Relaxed structures from a DFT study of Mn on Ga's site at the perfect basal screw dislocation in GaN (P63mc)

They can include metastable forms and reference structures, such as a clean host or a free molecule. Learned potentials proposed many of the starting structures, and made any amorphous part.

The defect in the dipole's cell (Ga287MnN288, charge +2, net moment 2.1 μB), relaxed in r2SCAN:
576
Lattice="16.6421 -15.5336 1.5917 16.5744 15.5336 -1.592 0 0 12.7345" pbc="T T T"
N 23.27 7.442 -0.685
Ga 10.366 8.078 -0.632
N 12.207 7.45 -0.477
Ga 21.431 8.092 -0.516
N 21.435 10.043 -0.495
Ga 12.209 10.664 -0.488
N 21.431 4.877 -0.409
Ga 12.22 5.499 -0.419
N 17.739 7.457 -0.409
Ga 15.899 8.091 -0.401
N 15.899 10.041 -0.402
Ga 17.739 10.679 -0.397
Ga 21.396 2.933 -0.253
N 15.906 4.863 -0.316
Ga 17.742 5.509 -0.325
N 17.732 12.63 -0.32
Ga 15.895 13.264 -0.295
N 12.204 2.261 -0.185
N 17.727 2.273 -0.139
Ga 15.895 2.915 -0.148
N 15.93 -0.319 0.136
Ga 17.757 0.327 0.109
N 21.444 -0.324 0.192
Ga 12.239 0.315 0.182
Ga 23.227 0.364 0.206
N 3.86 2.273 0.209
Ga 29.748 2.912 0.195
N 17.769 -2.904 0.322
Ga 15.929 -2.27 0.299
N 12.245 -2.918 0.391
Ga 21.458 -2.278 0.413
N 10.428 -0.323 0.379
N 26 2.231 0.353
Ga 10.411 -2.271 0.536
N 23.299 -2.892 0.623
Ga 7.604 2.903 0.556
N 7.613 4.852 0.609
Ga 26.051 5.483 0.636
N 10.403 -5.5 0.657
Ga 23.306 -4.856 0.651
N 27.011 -5.501 0.935
Ga 6.699 -4.85 0.94
N 9.431 7.443 0.948
Ga 24.203 8.082 0.886
N 6.689 -2.894 0.967
Ga 24.216 2.902 1.027
N 24.221 4.845 0.982
Ga 9.442 5.489 0.962
Ga 27.008 -2.302 1.051
N 20.503 7.459 1.091
Ga 13.136 8.087 1.123
N 13.135 10.04 1.11
Ga 20.504 10.678 1.114
N 28.844 -2.912 1.207
Ga 4.852 -2.273 1.177
N 9.392 2.245 1.24
N 13.147 4.858 1.196
Ga 20.503 5.513 1.187
N 14.974 7.454 1.191
Ga 18.662 8.094 1.176
N 18.664 10.044 1.186
Ga 14.977 10.673 1.192
N 26.991 -0.336 1.26
Ga 6.641 0.348 1.319
N 18.668 4.869 1.272
Ga 14.983 5.503 1.262
N 14.97 12.624 1.281
Ga 18.657 13.266 1.279
N 4.836 -0.321 1.392
Ga 28.843 0.321 1.444
N 20.478 2.272 1.382
Ga 13.138 2.912 1.396
Ga 18.649 2.921 1.431
N 32.53 -0.319 1.462
Ga 1.146 0.327 1.484
N 14.969 2.269 1.459
N 15 -13.266 1.728
N 18.693 -0.317 1.726
Ga 15.001 0.321 1.71
Ga 20.513 0.339 1.737
Ga 18.679 -12.613 1.754
N 13.176 -0.323 1.788
N 28.82 2.257 1.781
Ga 4.792 2.925 1.84
N 18.698 -10.663 1.914
Ga 15.015 -10.031 1.925
N 15.008 -2.909 1.907
Ga 18.691 -2.269 1.905
Ga 26.999 2.879 1.936
N 13.177 -10.678 1.993
Ga 20.534 -10.022 1.999
N 15.007 -8.082 1.996
Ga 18.694 -7.44 2.009
N 18.698 -5.489 1.999
Ga 15.008 -4.861 1.995
N 20.532 -2.902 2.007
Ga 13.17 -2.274 1.957
N 24.363 -0.316 1.999
Ga 9.441 0.315 1.963
N 6.591 2.242 2.023
N 20.535 -8.073 2.094
Ga 13.166 -7.45 2.065
N 13.17 -5.5 2.079
Ga 20.537 -4.858 2.07
N 9.466 -8.1 2.241
N 9.462 -2.906 2.168
Ga 24.25 -2.281 2.222
N 26.987 4.818 2.193
Ga 6.662 5.489 2.191
Ga 24.234 -7.453 2.297
N 24.24 -5.495 2.266
Ga 9.47 -4.858 2.261
N 7.634 -5.497 2.51
Ga 26.079 -4.877 2.517
Ga 7.637 -2.258 2.548
N 23.272 7.435 2.5
N 26.066 -2.921 2.605
N 10.388 4.85 2.593
Ga 23.276 5.483 2.585
Ga 10.367 8.08 2.555
N 12.207 7.45 2.706
Ga 21.433 8.09 2.668
N 21.437 10.041 2.689
Ga 12.208 10.671 2.696
N 3.92 -2.903 2.768
Ga 29.781 -2.273 2.825
N 7.686 -0.312 2.759
Mn 26.039 0.319 2.838
N 23.219 2.237 2.758
Ga 10.378 2.907 2.829
N 21.437 4.87 2.777
Ga 12.22 5.5 2.764
N 17.739 7.456 2.775
Ga 15.899 8.091 2.783
N 15.899 10.041 2.781
Ga 17.74 10.678 2.787
Ga 21.408 2.923 2.934
N 15.906 4.863 2.867
Ga 17.742 5.508 2.858
N 17.733 12.63 2.863
Ga 15.897 13.264 2.889
N 2.075 -0.317 3.05
N 29.782 -0.323 3.004
Ga 3.899 0.337 3.033
N 12.204 2.261 2.998
N 17.727 2.272 3.043
Ga 15.895 2.915 3.035
Ga 31.614 0.323 3.071
N 17.756 -13.261 3.324
Ga 15.927 -12.618 3.334
N 15.931 -0.319 3.318
Ga 17.759 0.326 3.291
N 21.479 -0.322 3.368
Ga 12.239 0.315 3.365
Ga 23.282 0.346 3.448
N 3.861 2.274 3.392
Ga 29.751 2.921 3.384
N 15.937 -10.67 3.502
Ga 17.774 -10.026 3.511
N 17.769 -2.904 3.505
Ga 15.93 -2.27 3.482
N 21.464 -10.658 3.592
Ga 12.25 -10.041 3.608
N 17.771 -8.076 3.594
Ga 15.931 -7.443 3.586
N 15.934 -5.493 3.588
Ga 17.772 -4.856 3.582
N 12.245 -2.917 3.575
Ga 21.464 -2.277 3.596
N 10.428 -0.323 3.562
N 26.043 2.168 3.562
N 12.235 -8.092 3.664
Ga 21.464 -7.444 3.7
N 21.471 -5.488 3.678
Ga 12.242 -4.866 3.676
Ga 10.411 -2.271 3.719
Ga 7.604 2.903 3.739
Ga 10.398 -7.451 3.816
N 10.403 -5.5 3.84
Ga 23.308 -4.853 3.837
N 23.304 -2.889 3.807
N 7.613 4.852 3.792
Ga 26.055 5.489 3.82
N 23.303 -8.09 3.87
N 27.012 -5.499 4.122
Ga 6.7 -4.85 4.123
Ga 9.442 5.489 4.146
N 9.431 7.443 4.131
Ga 24.202 8.085 4.069
N 6.689 -2.895 4.15
Ga 27.012 -2.27 4.22
N 24.232 4.829 4.169
Ga 24.188 2.889 4.258
N 20.502 7.457 4.273
Ga 13.136 8.088 4.305
N 13.136 10.039 4.29
Ga 20.505 10.677 4.297
N 28.842 -2.903 4.387
Ga 4.852 -2.273 4.36
N 27.037 -0.28 4.372
N 9.392 2.245 4.424
N 13.147 4.858 4.379
Ga 14.983 5.503 4.446
Ga 20.503 5.511 4.369
N 14.974 7.453 4.374
Ga 18.662 8.094 4.359
N 18.664 10.043 4.37
Ga 14.977 10.674 4.375
Ga 6.641 0.348 4.503
N 18.668 4.868 4.455
N 14.971 12.625 4.463
Ga 18.658 13.265 4.463
N 4.836 -0.321 4.576
N 32.535 -0.319 4.645
Ga 28.875 0.342 4.609
N 14.969 2.269 4.641
N 20.477 2.268 4.562
Ga 13.138 2.912 4.579
Ga 18.649 2.919 4.612
Ga 1.149 0.327 4.668
N 15.002 -13.264 4.913
Ga 18.679 -12.613 4.938
N 18.698 -0.318 4.904
Ga 15.001 0.32 4.892
Ga 20.523 0.335 4.916
N 13.176 -0.323 4.971
N 28.818 2.272 4.97
Ga 4.792 2.925 5.024
N 18.698 -10.662 5.097
Ga 15.018 -10.029 5.107
N 15.008 -2.909 5.09
Ga 13.17 -2.274 5.14
Ga 18.694 -2.269 5.088
Ga 9.441 0.315 5.146
N 13.18 -10.673 5.176
Ga 20.534 -10.022 5.182
N 15.008 -8.08 5.178
Ga 13.167 -7.449 5.247
Ga 18.694 -7.44 5.192
N 18.698 -5.489 5.182
Ga 15.008 -4.86 5.178
N 20.534 -2.902 5.188
N 24.317 -0.306 5.192
N 6.591 2.242 5.207
Ga 27 2.921 5.161
N 20.535 -8.072 5.277
N 13.17 -5.5 5.261
Ga 20.538 -4.857 5.254
N 9.465 -8.097 5.422
N 24.246 -5.489 5.449
Ga 9.47 -4.857 5.445
N 9.462 -2.906 5.352
Ga 24.251 -2.258 5.411
N 26.999 4.852 5.373
Ga 6.663 5.489 5.374
Ga 24.237 -7.448 5.482
N 7.634 -5.495 5.693
Ga 26.082 -4.853 5.698
Ga 7.637 -2.258 5.732
N 23.271 7.437 5.68
Ga 10.366 8.084 5.736
N 26.078 -2.889 5.782
N 10.388 4.849 5.777
Ga 23.272 5.488 5.773
N 7.685 -0.312 5.943
N 23.199 2.239 5.944
Ga 12.22 5.501 5.947
N 12.206 7.451 5.889
Ga 21.432 8.09 5.85
N 21.436 10.042 5.873
Ga 12.211 10.668 5.879
N 3.921 -2.904 5.951
Ga 29.779 -2.272 6.009
Ga 26.049 0.34 6.028
Ga 10.378 2.907 6.012
N 21.432 4.872 5.959
Ga 17.742 5.507 6.04
N 17.738 7.456 5.958
Ga 15.899 8.09 5.966
N 15.899 10.041 5.964
Ga 17.739 10.678 5.97
N 17.732 12.629 6.047
Ga 21.396 2.925 6.12
N 15.906 4.863 6.05
Ga 15.895 13.263 6.073
N 2.075 -0.317 6.235
N 29.781 -0.321 6.181
Ga 3.9 0.337 6.217
N 12.204 2.261 6.181
N 17.727 2.271 6.225
Ga 15.895 2.914 6.218
Ga 31.614 0.323 6.255
N 17.758 -13.26 6.508
Ga 15.929 -12.617 6.519
N 15.932 -0.319 6.5
Ga 12.239 0.315 6.548
Ga 17.761 0.325 6.471
N 21.452 -0.323 6.559
Ga 23.253 0.345 6.634
N 3.861 2.274 6.576
Ga 29.753 2.92 6.576
N 15.938 -10.668 6.686
Ga 17.775 -10.025 6.695
N 17.77 -2.904 6.687
Ga 15.93 -2.27 6.665
N 10.428 -0.323 6.745
N 25.999 2.252 6.728
N 21.464 -10.657 6.775
Ga 12.259 -10.029 6.793
N 12.24 -8.083 6.848
N 17.771 -8.076 6.777
Ga 15.931 -7.442 6.77
N 15.934 -5.492 6.772
Ga 17.772 -4.856 6.765
N 12.245 -2.917 6.758
Ga 21.462 -2.276 6.781
Ga 21.465 -7.443 6.883
N 21.471 -5.489 6.861
Ga 12.243 -4.866 6.859
Ga 10.411 -2.271 6.903
Ga 7.604 2.903 6.922
Ga 10.399 -7.45 7
N 10.403 -5.499 7.023
Ga 23.308 -4.851 7.02
N 23.302 -2.892 6.989
N 7.613 4.852 6.976
Ga 26.051 5.495 7.007
N 23.303 -8.089 7.052
N 27.011 -5.494 7.302
Ga 6.699 -4.849 7.306
N 6.689 -2.894 7.334
Ga 9.442 5.489 7.329
N 9.431 7.443 7.314
Ga 24.201 8.086 7.253
Ga 27.025 -2.27 7.426
Ga 24.212 2.908 7.413
N 24.222 4.852 7.353
Ga 4.851 -2.273 7.544
N 20.501 7.459 7.457
Ga 13.136 8.085 7.489
Ga 18.661 8.094 7.543
N 13.137 10.034 7.475
Ga 20.503 10.678 7.48
N 28.854 -2.917 7.572
N 27.043 -0.323 7.584
N 9.392 2.245 7.607
N 13.147 4.858 7.562
N 18.665 4.869 7.638
Ga 14.983 5.502 7.629
Ga 20.5 5.514 7.553
N 14.975 7.452 7.558
N 18.663 10.044 7.553
Ga 14.976 10.673 7.558
N 14.972 12.624 7.648
Ga 18.656 13.265 7.647
Ga 6.641 0.348 7.687
N 20.469 2.271 7.748
N 4.835 -0.32 7.761
N 32.533 -0.319 7.83
Ga 28.854 0.321 7.79
N 14.969 2.269 7.825
Ga 13.137 2.912 7.763
Ga 18.644 2.921 7.796
Ga 1.148 0.327 7.852
N 15.004 -13.264 8.096
Ga 18.68 -12.613 8.122
N 18.687 -0.318 8.091
Ga 15.001 0.32 8.075
Ga 20.507 0.336 8.101
N 13.176 -0.323 8.154
N 28.812 2.264 8.15
Ga 4.792 2.925 8.208
N 18.698 -10.662 8.281
Ga 15.019 -10.028 8.293
N 15.009 -2.909 8.273
Ga 13.17 -2.274 8.323
Ga 18.692 -2.269 8.271
Ga 9.441 0.315 8.33
Ga 26.99 2.913 8.325
N 13.182 -10.671 8.361
Ga 20.534 -10.022 8.366
N 15.009 -8.079 8.362
Ga 13.169 -7.445 8.433
Ga 18.694 -7.44 8.376
N 13.171 -5.497 8.445
N 18.698 -5.489 8.365
Ga 15.009 -4.859 8.362
Ga 20.537 -4.858 8.437
N 20.531 -2.904 8.372
N 24.301 -0.313 8.37
N 6.591 2.242 8.391
N 20.535 -8.073 8.46
N 9.462 -2.905 8.535
N 9.465 -8.09 8.606
N 24.243 -5.493 8.633
Ga 9.47 -4.857 8.628
Ga 24.249 -2.26 8.592
N 26.997 4.851 8.555
Ga 6.662 5.488 8.558
Ga 24.235 -7.45 8.665
N 7.633 -5.494 8.876
Ga 26.079 -4.859 8.883
Ga 7.637 -2.258 8.915
N 23.269 7.444 8.865
Ga 10.366 8.08 8.919
N 26.071 -2.904 8.974
N 10.388 4.849 8.96
Ga 23.269 5.495 8.954
Ga 21.43 8.093 9.034
N 3.919 -2.903 9.135
N 7.686 -0.312 9.127
N 23.197 2.244 9.115
N 21.43 4.876 9.143
Ga 12.22 5.499 9.131
N 12.206 7.449 9.073
N 17.738 7.457 9.142
Ga 15.899 8.09 9.15
N 15.898 10.041 9.149
N 21.435 10.044 9.056
Ga 12.211 10.665 9.062
Ga 29.78 -2.275 9.192
Ga 26.053 0.318 9.19
Ga 10.378 2.907 9.196
N 15.905 4.863 9.234
Ga 17.74 5.509 9.224
Ga 17.738 10.679 9.154
N 17.73 12.63 9.231
Ga 21.398 2.929 9.3
Ga 15.893 13.264 9.257
N 2.072 -0.317 9.42
N 29.78 -0.324 9.366
Ga 3.897 0.337 9.401
Ga 31.608 0.322 9.439
N 12.204 2.261 9.365
N 17.724 2.272 9.41
Ga 15.893 2.915 9.402
N 17.758 -13.261 9.691
Ga 15.929 -12.618 9.704
N 15.928 -0.319 9.685
N 21.445 -0.322 9.743
Ga 12.239 0.315 9.732
Ga 17.755 0.326 9.657
Ga 15.929 -2.27 9.849
Ga 23.244 0.353 9.795
N 3.861 2.273 9.76
Ga 29.747 2.915 9.752
N 15.939 -10.669 9.871
Ga 17.775 -10.026 9.879
Ga 17.772 -4.856 9.949
N 12.245 -2.916 9.942
N 17.769 -2.904 9.871
N 10.428 -0.323 9.929
N 25.999 2.242 9.906
N 21.463 -10.658 9.959
Ga 12.255 -10.03 9.977
N 12.24 -8.082 10.031
N 17.772 -8.076 9.961
Ga 15.931 -7.442 9.954
N 15.933 -5.492 9.956
N 21.469 -5.491 10.045
Ga 12.243 -4.865 10.043
Ga 21.46 -2.275 9.963
Ga 21.464 -7.445 10.067
Ga 10.411 -2.271 10.086
Ga 7.604 2.902 10.106
N 23.303 -8.091 10.235
Ga 10.399 -7.448 10.184
N 10.403 -5.497 10.207
Ga 23.306 -4.853 10.201
N 23.297 -2.895 10.172
N 7.613 4.851 10.159
Ga 26.051 5.494 10.187
Ga 24.201 8.087 10.436
N 27.012 -5.5 10.486
Ga 6.699 -4.849 10.49
N 6.689 -2.894 10.517
N 24.221 4.852 10.534
Ga 9.442 5.488 10.512
N 9.431 7.441 10.497
Ga 27.022 -2.275 10.608
Ga 24.217 2.909 10.576
N 20.501 7.461 10.641
Ga 4.851 -2.273 10.727
N 13.147 4.858 10.747
Ga 20.499 5.515 10.736
N 14.975 7.452 10.742
Ga 13.136 8.085 10.673
Ga 18.661 8.095 10.727
N 13.136 10.036 10.66
N 18.663 10.045 10.737
Ga 14.975 10.674 10.742
Ga 20.504 10.679 10.665
N 28.851 -2.92 10.756
N 27.036 -0.328 10.78
N 9.392 2.245 10.791
N 18.665 4.871 10.822
Ga 14.983 5.503 10.813
N 14.967 12.626 10.833
Ga 18.656 13.266 10.831
N 4.835 -0.32 10.944
Ga 6.641 0.347 10.87
N 20.469 2.273 10.931
Ga 13.137 2.912 10.947
N 32.524 -0.319 11.018
Ga 1.142 0.326 11.037
Ga 28.846 0.319 10.97
N 14.969 2.269 11.01
Ga 18.644 2.922 10.98
N 15.001 -13.264 11.279
Ga 18.679 -12.613 11.306
N 13.175 -0.323 11.339
N 18.684 -0.318 11.275
Ga 15 0.321 11.261
Ga 20.501 0.339 11.28
N 28.811 2.26 11.332
Ga 4.792 2.925 11.391
N 13.18 -10.675 11.544
N 18.698 -10.663 11.465
Ga 15.017 -10.03 11.476
Ga 20.534 -10.023 11.55
N 15.008 -8.08 11.546
N 18.697 -5.489 11.55
Ga 15.009 -4.86 11.546
N 15.008 -2.909 11.457
Ga 13.17 -2.274 11.508
Ga 18.69 -2.27 11.456
N 24.295 -0.318 11.546
Ga 9.441 0.314 11.514
Ga 26.989 2.907 11.496
N 20.534 -8.073 11.644
Ga 13.168 -7.447 11.616
Ga 18.694 -7.44 11.56
N 13.171 -5.498 11.63
Ga 20.536 -4.858 11.62
N 20.53 -2.903 11.557
N 6.591 2.242 11.574
N 9.462 -2.905 11.719
N 26.995 4.845 11.738
Ga 6.662 5.488 11.741
N 9.464 -8.091 11.79
Ga 24.234 -7.452 11.848
N 24.24 -5.495 11.816
Ga 9.47 -4.857 11.813
Ga 24.243 -2.264 11.771
N 7.633 -5.493 12.06
Ga 26.077 -4.867 12.064
Ga 7.637 -2.258 12.099
N 10.388 4.849 12.144
Ga 23.271 5.492 12.135
N 26.065 -2.91 12.155
N 3.92 -2.902 12.319
N 7.686 -0.312 12.31
N 23.197 2.248 12.294
Ga 29.774 -2.276 12.375
Ga 26.032 0.317 12.359
Ga 10.378 2.907 12.38
N 2.073 -0.317 12.602
N 29.754 -0.324 12.563
Ga 3.898 0.337 12.584
Ga 31.598 0.32 12.627
N 17.756 -13.261 12.875
Ga 15.927 -12.619 12.886
N 15.937 -10.671 13.055
N 21.463 -10.658 13.143
Ga 17.774 -10.026 13.063
N 17.771 -8.076 13.145
Ga 15.93 -7.443 13.138
N 15.933 -5.493 13.14
Ga 17.771 -4.856 13.133
Ga 12.253 -10.034 13.159
N 12.239 -8.086 13.215
N 21.469 -5.489 13.229
Ga 12.242 -4.867 13.227
Ga 21.464 -7.445 13.25
N 23.302 -8.091 13.419
Ga 10.398 -7.452 13.369
